First-principles data

crystal & symmetry & case & theory & strain energy [meV/atom] & longitudinal stress in uniaxial tension (+) or compression (−) [GPa] \\
\hline
PbCd2SeTe2 & Cm & -1.5% uniaxial strain along [010] & PBEsol & 0.776 & -0.470 \\
Li5PS & P4/mmm & +1.6% uniaxial strain along [001], other dimensions held & r2SCAN & 0.825 & 1.160 \\